Calculated properties

When the etch step (*O)SiF3 + HF(g) → *OH + SiF4(g) (HF breaking the last Si-O back bond; once the site has reacted with 2 HF) on a-SiO₂ surface at a coverage of 4.1 F nm⁻² (reaction site: Si, initial bonds to F: 1.56, 1.57 and 1.57 Å, to O: 1.60 Å, bond broken: 1.60 Å, cell area: 1.45 nm²) is calculated with HSE06-D3(BJ)//r2SCAN+rVV10 with a CCSD(T) cluster correction (remark: r2SCAN+rVV10 missed its lab check on barriers; one patch of a glass that a learned potential made; one site of one small amorphous model; the surface is metastable, as it has a lower form), the activation barrier relative to the adsorbed reactants is 1.30 eV, the transition state energy E_TS referenced to the free reactants is 0.97 eV and the ΔE‡_rev (adsorbed products → TS) is 1.28 eV.
We ran HSE06-D3(BJ)//r2SCAN+rVV10 with a ωB97M-V cluster correction on the etch step (*Ge)GeHCl2 + HCl(g) → *GeH + GeHCl3(g) (HCl breaking the last Ge-Ge back bond) on Ge(111), with one H on each top Ge atom (1.25 nm² cell) (remark: r2SCAN+rVV10 missed its lab check on barriers; a lower path may exist) and found that its activation barrier relative to the adsorbed reactants is 2.20 eV, its transition state energy E_TS referenced to the free reactants is 1.95 eV and its ΔE‡_rev (adsorbed products → TS) is 2.09 eV.
When the etch step (*Si)2(*SiH)Si(OH) + HBr(g) → (*Si)2(*SiH)SiBr + H2O(g) (HBr replacing OH) on half-OH, half-H terminated Si(100)-(2×1) surface (one of each per dimer, every OH on the same side of the row) (1.18 nm² slab cell) is calculated with rev-vdW-DF2//r2SCAN+rVV10 (remark: r2SCAN+rVV10 missed its lab check on barriers; a higher saddle may lie on the way; the saddle covers only a later part of the step; the surface is metastable, as it has a lower form), the activation barrier relative to the adsorbed state is 0.43 eV.